[r2SCAN+rVV10] silanol-terminated SiO2 (α-cristobalite, (101) face) with 4.9 single ≡Si–OH sites per nm², Hf atom (in Cl3H2HfO3Sn; bonded to 2 O and 3 Cl) of the adsorbed product of the step Sn-O-H* + HfCl4 → Sn-O-HfCl3* + HCl (earlier: SnCl4 binds at O-H and loses Cl as HCl, then H2O replaces the grafted group's Cl with OH, releasing HCl (three times)), coverage 0.61 × 10¹⁴ cm⁻² (remark: the product may have lower forms): shortest Hf-O bond distance = 1.97 Å, longest Hf–O bond length = 2.19 Å, shortest Hf-Cl bond distance = 2.32 Å, longest Hf–Cl bond length = 2.39 Å, height h above the top non-H atom of the adsorbate-free slab = 2.5 Å
[r2SCAN+rVV10] amorphous HfO2 with 6.7 OH per nm², surface Hf atom (bonded to 6 O, and to O of the adsorbate; 3.2 Å below the adsorbate-free surface's top heavy atom) beside intact adsorbed iPrOH, coverage 0.84 per nm² (remark: one small patch, and a learned potential made the glass): shortest Hf-O bond distance = 2.01 Å, longest Hf–O bond length = 2.25 Å, bond length between surface Hf and adsorbate O = 2.39 Å